Compound	System	Theory	Mean Al-F bond length between added atoms and the substrate [Å]
P-3m1 Pt2Al3(01-12) with one adsorbed F atom per cell	A = 151 Å² per surface cell	r²SCAN	1.85